At the r²SCAN+rVV10 with HSE06 band edges level, 1L-CaI$_2$/1L-MoTe$_2$ shows a conduction band discontinuity ΔE$_c$ (positive if higher in CaI$_2$) of 1.25 eV.
At the r²SCAN+rVV10 with HSE06 band edges level, 1L-LaOCl/1L-antimonene shows a conduction band discontinuity ΔE$_c$ (positive if higher in LaOCl) of 1.22 eV.
According to r²SCAN+rVV10 with HSE06 band edges, 1L-Bi$_2$Te$_3$/1L-PtS$_2$ has a conduction band discontinuity ΔE$_c$ (positive if higher in Bi$_2$Te$_3$) of -0.861 eV.
At the r²SCAN+rVV10 with HSE06 band edges level, 1L-BN/1L-WTeSe shows a conduction band discontinuity ΔE$_c$ (positive if higher in BN) of 2.83 eV.
According to r²SCAN+rVV10 with HSE06 band edges, 1L-HfSSe/1L-MoS$_2$ has a conduction band discontinuity ΔE$_c$ (positive if higher in HfSSe) of -0.621 eV.
According to r²SCAN+rVV10 with HSE06 band edges, 1L-WSeTe/1L-W$_{0.5}$Mo$_{0.5}$Se$_2$ has a conduction band discontinuity ΔE$_c$ (positive if higher in WSeTe) of 0.452 eV.
According to r²SCAN+rVV10 with HSE06 band edges, 1L-YOI/1L-BiITe has a conduction band discontinuity ΔE$_c$ (positive if higher in YOI) of 2.18 eV.
According to r²SCAN+rVV10 with HSE06 band edges, 1L-arsenene/1L-In2Se3-tet has a conduction band discontinuity ΔE$_c$ (positive if higher in arsenene) of 0.396 eV.
According to r²SCAN+rVV10 with HSE06 band edges, 1L-GaSe/1L-HfS$_3$ has a conduction band discontinuity ΔE$_c$ (positive if higher in GaSe) of 1.26 eV.
According to r²SCAN+rVV10 with HSE06 band edges, 1L-SrFI/1L-HfS$_2$ has a conduction band discontinuity ΔE$_c$ (positive if higher in SrFI) of 3.09 eV.
According to r²SCAN+rVV10 with HSE06 band edges, PtS2 on PdS2 has a conduction band discontinuity ΔE$_c$ (positive if higher in PtS$_2$) of -0.190 eV.
At the r²SCAN+rVV10 with HSE06 band edges level, 1L-WSTe/1L-InSe shows a conduction band discontinuity ΔE$_c$ (positive if higher in WSTe) of 1.02 eV.
According to r²SCAN+rVV10 with HSE06 band edges, 1L-ZrNCl/1L-PtTeS has a conduction band discontinuity ΔE$_c$ (positive if higher in ZrNCl) of 0.766 eV.
According to r²SCAN+rVV10 with HSE06 band edges, 1L-SnSb$_2$Te$_4$/1L-ZrS$_3$ has a conduction band discontinuity ΔE$_c$ (positive if higher in SnSb$_2$Te$_4$) of 0.0975 eV.
At the r²SCAN+rVV10 with HSE06 band edges level, 1L-GeSe/1L-WS$_2$ shows a conduction band discontinuity ΔE$_c$ (positive if higher in GeSe) of 0.601 eV.
At the r²SCAN+rVV10 with HSE06 band edges level, 1L-AlOCl/1L-In2Se3-tet shows a conduction band discontinuity ΔE$_c$ (positive if higher in AlOCl) of 2.59 eV.
At the r²SCAN+rVV10 with HSE06 band edges level, 1L-W$_{0.75}$Mo$_{0.25}$S$_2$/1L-In2Se3-oct shows a conduction band discontinuity ΔE$_c$ (positive if higher in W0.75Mo0.25S2) of 1.35 eV.
At the r²SCAN+rVV10 with HSE06 band edges level, 1L-MoO$_3$/1L-BiOBr shows a conduction band discontinuity ΔE$_c$ (positive if higher in MoO$_3$) of -1.78 eV.
According to r²SCAN+rVV10 with HSE06 band edges, 1L-GaSe/1L-WS$_2$ has a conduction band discontinuity ΔE$_c$ (positive if higher in GaSe) of 0.433 eV.
According to r²SCAN+rVV10 with HSE06 band edges, Bi2Se3 on MoTe2 (remark: unreliable, as it has next to no gap) has a conduction band discontinuity ΔE$_c$ (positive if higher in Bi$_2$Se$_3$) of -1.57 eV.
At the r²SCAN+rVV10 with HSE06 band edges level, PbI2 on PdS2 shows a conduction band discontinuity ΔE$_c$ (positive if higher in PbI$_2$) of -0.280 eV.
At the r²SCAN+rVV10 with HSE06 band edges level, 1L-CdBr$_2$/1L-antimonene shows a conduction band discontinuity ΔE$_c$ (positive if higher in CdBr$_2$) of -0.0998 eV.
According to r²SCAN+rVV10 with HSE06 band edges, 1L-CdBr$_2$/1L-ZrSSe has a conduction band discontinuity ΔE$_c$ (positive if higher in CdBr$_2$) of 1.43 eV.
According to r²SCAN+rVV10 with HSE06 band edges, 1L-PtSSe/1L-InSe has a conduction band discontinuity ΔE$_c$ (positive if higher in PtSSe) of 0.0726 eV.
According to r²SCAN+rVV10 with HSE06 band edges, 1L-CdI$_2$/1L-SnSe$_2$ has a conduction band discontinuity ΔE$_c$ (positive if higher in CdI$_2$) of 1.48 eV.
According to r²SCAN+rVV10 with HSE06 band edges, 1L-WTeSe/1L-PtSSe has a conduction band discontinuity ΔE$_c$ (positive if higher in WTeSe) of -0.00759 eV.
At the r²SCAN+rVV10 with HSE06 band edges level, 1L-MoSi$_2$N$_4$/1L-HfS$_2$ shows a conduction band discontinuity ΔE$_c$ (positive if higher in MoSi$_2$N$_4$) of 1.33 eV.
At the r²SCAN+rVV10 with HSE06 band edges level, 1L-phosphorene/1L-In2Se3-oct (remark: unreliable, as it has next to no gap) shows a conduction band discontinuity ΔE$_c$ (positive if higher in phosphorene) of 1.23 eV.
According to r²SCAN+rVV10 with HSE06 band edges, 1L-BN/1L-PbI$_2$ has a conduction band discontinuity ΔE$_c$ (positive if higher in BN) of 3.20 eV.
According to r²SCAN+rVV10 with HSE06 band edges, 1L-ZrS$_3$/1L-WS$_2$ has a conduction band discontinuity ΔE$_c$ (positive if higher in ZrS$_3$) of -0.764 eV.
At the r²SCAN+rVV10 with HSE06 band edges level, 1L-CdPSe$_3$/1L-SnSe$_2$ shows a conduction band discontinuity ΔE$_c$ (positive if higher in CdPSe$_3$) of 1.18 eV.
According to r²SCAN+rVV10 with HSE06 band edges, 1L-BiOCl/1L-MoSi$_2$N$_4$ has a conduction band discontinuity ΔE$_c$ (positive if higher in BiOCl) of -1.14 eV.